According to HSE06+D3, C8H18As2O4 in C2/m (at 4 GPa) has an effective mass of electrons of 2.44 mₑ.